First-principles data

Compound & Space group & Method & Heat of formation [eV atom⁻¹] \\
\hline
rhombohedral Be$_3$CdCu$_3$S$_7$ & R3m & PBEsol & -0.57 \\